Simulation summary

compound & symmetry & method & remark & energy relative to the composition-weighted average of Ba$_{3}$Mn$_{2}$O$_{8}$ and Sr$_{3}$Mn$_{2}$O$_{8}$ in their R$\bar{3}$m forms [meV per atom] \\
\hline
Mn$_{2}$SrBa$_{2}$O$_{8}$ & R$\bar{3}$m & DFT-PBEsol & doubtful: the cell and its end members may not have kept one structure & 12.46 \\